RPBE//rev-vdW-DF2 gives the Mo adatom on C-precovered Mo(321) (7.2 C/nm²) (lateral cell area: 1.11 nm²) (remark: the same calculation in rev-vdW-DF2 missed its lab check on clean surfaces; the surface itself rearranges) a formation energy relative to the Mo bulk phase of -0.81 eV and a change in E_ads with respect to the pristine surface (positive = less strongly bound) of -1.30 eV. rev-vdW-DF2 predicts that Mo(NH2)F4* → Mo(HF)(NH)F3* on the Mo/N-terminated β-Mo2N(001) surface (remark: this method puts whole depositions too far uphill) has a reaction energy for separately adsorbed reactants and products of 1.09 eV. RPBE on rescaled r²SCAN geometries gives a free-standing wire, 0.73 nm across and running along [10-10], of hexagonal TaN in P-6m2 (20-atom Ta10N10 repeat unit) (remark: not checked against measurements) an excess energy with respect to bulk at 0 K of 1.037 eV/atom and a surface excess energy based on nominal area at 0 K of 2.78 J/m^2. LAK with a full core hole on r²SCAN geometries gives an O atom (neighbours Zn at 1.98 Å (which has 4 O), In at 2.08 Å (5 O), In at 2.13 Å (4 O), Ga at 2.32 Å (4 O); 2.23 Å from the defect) at an O vacancy (charge 0; the missing O was bonded to 1 In, 2 Ga and 1 Zn; nearest metals Ga at 1.5 Å, Ga at 1.7 Å, Zn at 2.2 Å, In at 2.4 Å and Ga at 3.5 Å) in glassy InGaZnO4 (broadening = 1 eV, energy calibrated to expt. ZnO peak) (remark: not checked against measurements; a learned potential made the glass) a peak absorption cross section at the oxygen K edge (1st peak out of 5) of 1.08 Mb, an O K-edge XANES peak height (absolute cross section, 2nd of 5 peaks) of 0.69 Mb, a maximum cross-section of the 3rd of 5 peaks in the O K-edge absorption spectrum of 0.68 Mb, an oxygen K-edge X-ray absorption cross section at peak 4 of 5 of 0.65 Mb and an oxygen K-edge X-ray absorption cross section at peak 5 of 5 of 0.53 Mb. HSE06 predicts that interstitial F in amorphous In2O3 (at a site where it rests at charge -1 as a fluoride ion, with F bonded to In at 2.13 Å, In at 2.24 Å, In at 2.63 Å, Fermi level at the conduction band minimum, against ½F2) (remark: a learned potential made the glass; not checked against measurements; one site in one model) has a ΔE_f (charge -1) of -3.22 eV. r²SCAN+rVV10 predicts that the GeH4/β-Si3N4(0001) adsorption system with site densities of 6.0 per nm² for NH2 and 6.0 per nm² for NH (not dissociated, surface concentration 0.67E14 cm-2) has a q_ads (Bader, net) of -0.01 e and a vacuum level shift ΔE_vac due to adsorption of 0.18 eV. r²SCAN+rVV10 on rescaled rev-vdW-DF2 geometries gives substitutional In at a top-layer Si site of the Si-terminated PtSi(011) surface (b < a < c setting) (remark: the same calculation in rev-vdW-DF2 missed its lab check on pure metals) an E_form(In_Si) with respect to InH3(g) − 3/2 H2(g) and solid Si of -2.43 eV and a segregation energy relative to the equivalent site 5.1 Å below the surface (negative if this site is favored) of -0.92 eV. HSE06 on r²SCAN geometries gives a recoil event initiated on the oxygen sublattice of Si2N2O (sinoite-type, a > b > c, coordinated by 2 Si, 200-atom cell, T = 0 K, initial velocity along [0.34 -0.12 -1], 70° from a bond vector toward a neighbor, aimed to miss the N atom 3.4 Å ahead by 0.9 Å, one run at a recoil energy of 10.9 eV) (remark: not checked against measurements) a stored energy of the relaxed damage of 7.23 eV. optB88-vdW//rev-vdW-DF2 gives H adatom on Rh(111) precovered with 9.9 CO per nm² (lateral cell area: 1.01 nm²) (remark: the same calculation in rev-vdW-DF2 missed its lab check on clean surfaces) a reaction energy of formation from gaseous H2 of -0.28 eV and a change in E_ads with respect to the pristine surface (positive = less strongly bound) of 0.18 eV. LC-ωPBE-D3(BJ)/SMD//B3LYP-D4 gives neutral Si–Ge bond hydrolysis in SiH(GeH3)(SiH3)–GeH3 (SiGe cluster model) in water (associative mechanism, in pure water, 3 extra water molecules treated explicitly) (remark: this method missed its lab check; rough, as its top isn't a saddle; ωB97M-V's barriers for Ge and SiGe are far above those from measured etch rates) a Gibbs free energy barrier at 25 °C (largest rise from the reactants or any preceding minimum) of 137.0 kJ/mol and a common logarithm of the transition-state theory (TST) rate per bond per second in pure water at 25 °C of -11.2. HSE06 predicts that the V_Ge–H_i center in rutile GeO2 in P4_2/mnm (charge -2, spin 1/2, about Cs symmetry, nucleus: Ge with 6 O at 1.77 to 1.96 Å, 4.34 Å from the atom with the most spin) (remark: the isotropic part lacks core polarization) has an a_iso(⁷³Ge) of 1.13 MHz and a b(⁷³Ge) (hyperfine tensor with A∥ = a + 2b) of 0.01 MHz. transition-state theory on optB88-vdW//r²SCAN+rVV10 gives the reaction [C4H12NSi]* + Ru(C6H6)(chd) → [C4H12NSi]Ru(C6H6)* + chd (Ru(C6H6)(chd) = (benzene)(1,3-cyclohexadiene)ruthenium) at a full inhibitor layer of bis(dimethylamino)dimethylsilane (bound by SiMe2(NMe2)2 + H* → SiC4H12N* + C2H7N; 2.1 per nm²) on amorphous SiO2 with 4.1 OH/nm² (at a gas pressure of 10 Pa, in a 1.45 nm² simulation cell) (remark: not checked against measurements; from a constrained structure, not a true saddle; one patch of a glass that a learned potential made; the slab has a lower form; the true top may be higher; with estimated vibrations) a log10 of the first-order rate constant for reaction of the adsorbed species, in s⁻¹, at 250 °C of -18.0. r2SCAN predicts that an O atom (bonded to 3 Ga; 3.09 Å from the defect) at interstitial H (charge -1; as H on metal; nearest metals Ga at 1.8 Å, In at 2.0 Å, Ga at 2.8 Å, Ga at 3.0 Å and Ga at 3.2 Å) in amorphous In-Ga-Zn oxide (In:Ga:Zn = 2:3:1) (remark: such values missed their lab check; a learned potential made the glass; usually not the lowest form at this charge) has a nuclear quadrupole coupling constant C_Q of ¹⁷O of 5.41 MHz and an asymmetry η_Q of the quadrupole coupling tensor of 0.49. r2SCAN predicts that C54 TiSi2(001) with 3.8 O atoms per nm², deposited at random and annealed (mean of 2 samples, 157 Å² surface cell, with a the shortest axis and c the longest) (remark: not checked against measurements; the bare face reconstructs in this cell) has a fraction of reflected electrons with conserved in-plane wavevector of 0.35 and an electron band-switching probability on reflection of 0.50. r²SCAN+rVV10 gives lanthanum-doped wurtzite Al0.83Sc0.17N (8.33% of cation sites) (fully relaxed Al36Sc8La4N48 supercell, one special quasi-random structure) an effective coordination of N atoms of 3.6 and a mean bond length at N sites of 1.938 angstrom. transition-state theory on rev-vdW-DF2//r²SCAN+rVV10 gives the reaction Hf(NMe2)4 → Hf(NMe2)3* + NMe2* (Hf(NMe2)4 = tetrakis(dimethylamido)hafnium) at a full inhibitor layer of 2,2,6,6-tetramethyl-3,5-heptanedione (enol) (bound by Hthd → C11H19O2* + ½ H2; 1.3 per nm²) on bare W(110) slab (at a gas pressure of 10 Pa, in a 1.48 nm² simulation cell) (remark: not checked against measurements; the product can fall back, so it assumes a further step that takes 1 s; with estimated vibrations) a log10 of the net rate per site in s⁻¹ at 150 °C, for this reaction in the absence of competing ones of -22.5, a log10 of the net rate per site in s⁻¹ at 250 °C, for this reaction in the absence of competing ones of -22.0 and a log10 of the net rate per site in s⁻¹ at 350 °C, for this reaction in the absence of competing ones of -21.6. RPBE//rev-vdW-DF2 gives the reaction SiHBr* → SiH* + Br* on Si-terminated NbSi2(10-12) (remark: not checked against measurements) a reaction energy for separately adsorbed reactants and products of -0.52 eV. r2SCAN gives oxygen vacancy in amorphous In–Ga–Zn–O (In:Ga:Zn = 3:2:1) (avg. over sites) (remark: a learned potential made the glass; not checked against measurements) a lowest single-hop vacancy migration barrier, charge +2 of 0.61 eV. r2SCAN gives an O_3≡Si• defect near the SiO2/Si(001) interface (model 3) (in the amorphous SiO2, 3.6 Å away from interface 2) (remark: one site in one model; one charge is only metastable; the same calculation in HSE06 missed its lab check) a thermodynamic charge-state transition energy (+1/0) from the top of the silicon valence band of -0.27 eV. r²SCAN+rVV10 predicts that a Pbcn HfO2 (101) slab in vacuum (8 cation layers) (hkl in the 4.9 × 5.7 × 5.2 Å cell setting, 3 H2O/41 Å² adsorbed on each face) (remark: not checked against measurements) has an E_rel w.r.t. monoclinic P21/c bulk and H2O(g) at 0 K of 100.0 meV per cation and a total energy of the corresponding bulk phase relative to the bulk m-phase (P21/c) of 120.4 meV per cation. harmonic transition-state theory on RPBE//rev-vdW-DF2 gives the Al(C2H5)I* fragmentation step giving AlI* + C2H5* on a θ-CuAl2(001) slab terminated by Al a log10(k_f/s⁻¹) at 200 °C of 6.0, a log10(k_f/s⁻¹) at 300 °C of 7.1, a log10(k_f/s⁻¹) at 400 °C of 7.8 and a log10(k_rev/s⁻¹) at 300 °C, per site at unit coverages of 8.7. r²SCAN+rVV10 predicts that the reaction SiMe3(NMe2) → SiMe3* + NMe2* (SiMe3(NMe2) = (dimethylamino)trimethylsilane) on bare CoSi2(111), ending in a Si-Co-Si trilayer (1.10 nm² cell) (remark: this method missed its lab check on barriers) has an activation barrier relative to the adsorbed state of 1.29 eV and a ΔE_TS (vs. separated reactants) of 0.17 eV. LAK gives tetragonal Ni2LaGe2 in I4/mmm (structure optimized with r2SCAN) a product of bulk resistivity and electron mean free path for current along a, with constant mean free path of 12.1 ×10⁻¹⁶ Ω m², a c-axis ρ₀λ figure of merit in the constant-mean-free-path approximation of 9.95 ×10⁻¹⁶ Ω m² and a ρλ (constant λ, from direction-averaged σ) of 11.3 ×10⁻¹⁶ Ω m². HSE06 (relaxed in HSE06) gives a peroxy linkage formed by self-trapped holes (charge state +2) in an amorphous oxide of In and Zn in the atomic ratio 1:5 (in a few-Å radius around an O site at the VB edge, original nearest neighbors Zn 1.89 Å, Zn 1.91 Å, Zn 1.93 Å) (remark: a learned potential made the glass; not checked against measurements, and a related check on crystals missed; one site in one model) a correlation energy U including structural relaxation of -0.21 eV. ωB97M-V//ωB97X-D3(BJ) gives gaseous Al(NH3) (name: amminealuminium) (remark: a structure keeps a stray imaginary mode) a proportion of Al 3p character in the vertically ionised molecular orbital of 95 %, a fraction of the orbital vacated by vertical ionization not spanned by the occupied free-atom shells of 5 % and a √⟨r²⟩ of the orbital emptied upon vertical ionization of 2.2 angstrom. r2SCAN predicts that a Ga atom (bonded to 4 O at 1.82 to 1.87 Å) (the lower in coupling of 2 such) in amorphous In-Ga-Zn oxide (In:Ga:Zn = 1:2:1) (defect-free, quenched sample 3) (remark: such values missed their lab check; a learned potential made the glass) has a ⁷¹Ga quadrupole coupling constant (C_Q) of -10.2 MHz and an asymmetry η_Q of the quadrupole coupling tensor of 0.48. HSE06 on r²SCAN geometries predicts that an O atom (bonded to 2 In and 2 Zn; 3.55 Å from the defect) at interstitial H (charge -1; as H on metal; nearest metals Ga at 1.7 Å, In at 1.9 Å, Zn at 2.2 Å, Ga at 3.0 Å and In at 3.4 Å) in a-InGaZnO (In:Ga:Zn = 3:1:2) (remark: such values missed their lab check; a learned potential made the glass; the structure isn't a minimum in HSE06; usually not the lowest form at this charge) has a nuclear quadrupole coupling constant C_Q of ¹⁷O of -1.09 MHz. HSE06 predicts that an adatom of K on free-standing monolayer 2H-MoTe2 (remark: the spin is unsure; may be a broken-symmetry spin state; such sites, shapes and spins missed their lab check) has a N_↑ − N_↓ (q = -1) of 0.0 μB. ωB97M-V//ωB97X-D3(BJ) gives gaseous AlI (name: aluminium monoiodide) a ΔE_relax (cation, neutral geometry → cation geometry) of -0.02 eV and an energy change on structural relaxation of the anion after vertical electron attachment of -0.17 eV. PBEsol on HSE06 geometries predicts that the F_N–V_Ga center in hexagonal GaN (q = 0, S = 1/2, approximately C1 symmetry) has a net spin magnetization summed over all F sites of 0.00 electrons, a net spin magnetization summed over all Ga sites of 0.01 electrons and a net spin magnetization summed over all N sites of 0.99 electrons. r²SCAN ΔSCF on HSE06 geometries gives an O atom (bonded to 2 Hf at 2.10 to 2.27 Å and 2 Zr at 2.13 to 2.26 Å; 5.4 Å into the orthorhombic Hf0.5Zr0.5O2 from the interface) in a stack of layer of (100)-oriented o-Hf0.5Zr0.5O2 with an amorphous Al2O3 underlayer (remark: atoms' shifts narrowly missed their lab check; one small model of the interface; the alloy is an ordered stand-in) an O 1s core-level shift relative to the mean binding energy inside orthorhombic Hf0.5Zr0.5O2 of 0.21 eV. HSE06 ΔSCF predicts that an O atom (bonded to 3 Al at 1.84 to 1.90 Å; 4.2 Å from the defect's centre; 5.3 Å into the amorphous Al2O3 from the interface at the N face (000-1) of GaN) at an O vacancy (charge +2; 4.8 Å into the amorphous Al2O3 from the interface at the Ga face (0001) of GaN) in a stack of Al2O3/GaN(0001) interface (remark: atoms' shifts narrowly missed their lab check; one small model of the interface; the glass has partly ordered; includes a wider rearrangement of the stack) has an O 1s CLS vs. mean BE inside defect-free a-Al2O3 of 0.23 eV.